Relaxed structures from a DFT study of Y on Hf's site next to Y on Zr's site in HfZrO4 (Pc)

They can include metastable forms and reference structures, such as a clean host or a free molecule. Learned potentials proposed many of the starting structures, and made any amorphous part.

A periodic cell (Hf23O96Y2Zr23, charge -2), relaxed in r2SCAN:
144
Lattice="-5.2808 -10.1022 5.078 -5.2348 5.0511 -10.1561 5.2962 -5.0511 -10.1561" pbc="T T T"
Zr -0.122 -1.17 -17.791
O -1.431 -4.935 -16.535
O -1.362 0.279 -16.52
O -0.72 -2.071 -16.054
Hf -2.395 -1.138 -15.268
Hf -2.429 -6.233 -15.207
Y 0.181 -3.851 -15.211
O -3.894 -5.32 -14.007
O -3.804 -0.165 -13.979
O -1.178 0.275 -13.987
O -1.184 -5.008 -13.942
O -4.591 -2.839 -13.468
O -1.811 -2.085 -13.533
O -4.567 -7.966 -13.385
O -1.915 -7.279 -13.404
O 0.775 -2.866 -13.242
Zr -2.758 -8.94 -12.686
Zr -5.374 -6.215 -12.694
Zr -0.113 -6.249 -12.674
Y -2.717 -3.853 -12.672
Zr 2.516 -3.87 -12.674
Zr -0.137 -1.157 -12.705
Zr -2.75 1.186 -12.705
O -4.013 -10.283 -11.421
O -1.369 -9.926 -11.418
O -4.028 -5.273 -11.362
O 1.284 -5.255 -11.395
O 3.913 -4.861 -11.415
O -3.999 -0.191 -11.429
O -1.367 0.197 -11.417
O -1.297 -4.923 -11.338
O -5.955 -2.189 -10.871
O -0.714 -2.201 -10.869
O -3.316 2.184 -10.862
O -3.309 -7.918 -10.848
O -0.694 -7.283 -10.845
O -5.946 -7.214 -10.827
O 1.974 -2.892 -10.777
O -3.354 -2.837 -10.714
Hf -2.422 -11.277 -10.16
Hf -5.061 -8.912 -10.174
Hf 0.211 -8.942 -10.157
Hf 2.836 -6.224 -10.167
Hf 0.201 -3.89 -10.159
Hf -5.06 1.17 -10.163
Hf -2.425 -6.225 -10.141
Hf -5.055 -3.873 -10.133
Hf -2.429 -1.165 -10.135
O -3.823 -10.296 -8.894
O -1.182 -9.901 -8.884
O 1.437 -5.25 -8.887
O -3.812 -5.244 -8.861
O -6.449 -4.86 -8.882
O 4.061 -4.85 -8.91
O -1.188 -4.848 -8.853
O -3.833 -0.184 -8.908
O -6.448 0.191 -8.901
O -1.182 0.191 -8.888
O 3.33 -7.219 -8.371
O -7.188 -2.18 -8.357
O -1.908 -12.268 -8.341
O -4.55 -7.936 -8.323
O 0.701 -7.941 -8.34
O -7.199 -7.19 -8.313
O -1.929 -7.214 -8.317
O -4.581 -2.911 -8.262
O 0.687 -2.883 -8.319
O -1.935 -2.14 -8.292
O -4.557 2.167 -8.347
Zr -0.135 -11.282 -7.615
Zr -2.77 -8.925 -7.614
Zr 2.493 -8.922 -7.618
Zr -5.397 -6.232 -7.615
Zr -0.139 -6.235 -7.609
Zr -8.027 -3.868 -7.612
Zr -2.77 -3.86 -7.597
Zr 2.482 -3.851 -7.635
Zr -5.406 -1.178 -7.596
Zr -0.135 -1.173 -7.601
Zr -2.775 1.178 -7.61
O 1.22 -10.277 -6.355
O -3.947 -0.273 -6.375
O -4.013 -10.295 -6.322
O -1.398 -9.918 -6.337
O -4.022 -5.252 -6.324
O -9.282 -5.248 -6.339
O 1.234 -5.22 -6.347
O -6.654 -4.869 -6.333
O -1.39 -4.858 -6.323
O -1.36 0.215 -6.331
O -3.261 2.234 -5.851
O -0.701 -12.289 -5.776
O -3.336 -7.919 -5.774
O 1.926 -7.903 -5.795
O -5.96 -7.245 -5.784
O -0.719 -7.242 -5.796
O -8.605 -2.873 -5.783
O 1.924 -2.846 -5.784
O -5.97 -2.211 -5.781
O -0.698 -2.175 -5.772
O -3.31 -2.897 -5.728
Hf 0.192 -13.98 -5.078
Hf -2.446 -11.273 -5.067
Hf -5.075 -8.934 -5.076
Hf 0.188 -8.931 -5.078
Hf -7.703 -6.234 -5.079
Hf -2.446 -6.225 -5.078
Hf -5.076 -3.881 -5.071
Hf 0.188 -3.869 -5.078
Hf -2.449 -1.159 -5.077
O -3.842 -10.299 -3.805
O -1.231 -9.886 -3.811
O -3.834 -5.258 -3.808
O -9.091 -5.243 -3.828
O -6.458 -4.88 -3.814
O -1.2 -4.858 -3.816
O -3.778 -0.231 -3.755
O -1.184 0.188 -3.813
O -4.575 -7.949 -3.252
O -7.187 -7.227 -3.272
O 0.701 -2.878 -3.259
O -1.942 -12.24 -3.231
O -1.967 -7.197 -3.245
O -4.575 -2.915 -3.242
O -1.922 -2.176 -3.242
Zr -2.779 -8.918 -2.537
Zr -5.409 -6.24 -2.538
Zr -0.149 -6.231 -2.549
Zr -2.782 -3.871 -2.545
Zr -0.147 -1.178 -2.54
O -4.028 -10.287 -1.254
O -1.403 -9.902 -1.257
O -4.026 -5.248 -1.262
O -1.401 -4.852 -1.26
O -3.342 -7.916 -0.701
O -5.941 -7.216 -0.686
O -3.349 -2.868 -0.711
O -0.711 -2.184 -0.707
Hf -2.451 -11.27 0
Hf -5.086 -8.923 0.004
Hf -2.447 -6.225 -0.007
O -3.84 -10.285 1.266
O -3.843 -5.252 1.262
O -4.583 -7.941 1.836
